At the r2SCAN level, a (010)-oriented orthorhombic tin monoxide surface (space group P2_12_12_1) (13.6 Å film) shows an electron affinity of 3.62 eV. Experimentally, SnO (P4/nmm) has an electron affinity of 3.8 eV (printed film about 4 nm thick, UPS).

According to PBEsol, the (100) surface of Be2Pr2GeO7 (space group P-421m) (3.8 Å film) (remark: not the ground state) has an electron affinity of 3.06 eV.

According to TM, a (100)-oriented cristobalite-type germania surface (space group P4_12_12) (12.5 Å film) has an electron affinity of 4.64 eV.

According to r2SCAN, a nanosheet of trigonal AlGaSeS (space group P3m1) (1 layer) (remark: doubtful) has an electron affinity of 3.31 eV.

According to r2SCAN, a (11-20)-oriented rhombohedral MoBaF6 surface (space group R-3m) (11.2 Å film) has an electron affinity of 5.42 eV.

According to MVS, the (101) surface of stishovite (SiO2) (space group P42/mnm) (9.0 Å film) has an electron affinity of 1.93 eV. Measurements on SiO2 (phase not stated) find an electron affinity of 0.9 eV.

At the r2SCAN level, a (110)-oriented tetragonal Bi2SnZn surface (space group I-42d) (4.6 Å film) shows an electron affinity of 4.11 eV.

At the HSEsol level, a (010)-oriented orthorhombic InMgBr3 surface (space group Pnma) (3.9 Å film) shows an electron affinity of 2.47 eV.